Calculated properties

Q: What does ωB97X-D3(BJ) give for gaseous Cu(acac)(PMe3) (name: (acetylacetonato)(trimethylphosphine)copper)?
A: The Hirshfeld charge on the Cu atom is 0.29 e, the Hirshfeld charge on the acetylacetonato ligand is -0.48 e and the Hirshfeld charge on the trimethylphosphine ligand is 0.20 e.